Crystal, Case, Theory, Remark, "Incorporation energy of the added N relative to N₂ at 0 K, uncorrected [eV]"
a shorted capacitor of wurtzite Al0.67Sc0.33N (0001) between Pt(111) electrodes, "8 cation planes thick, ordered alloy with zigzag chains of the rarer cation, fcc Pt strained to fit the film, abrupt single-domain model, polarized from bottom to top, with one added N atom in the layer of cation plane 7 from the bottom, one per 55 Å², neutral cell", PBEsol with a finer k-mesh on r2SCAN+rVV10 geometries, not checked against measurements, 2.58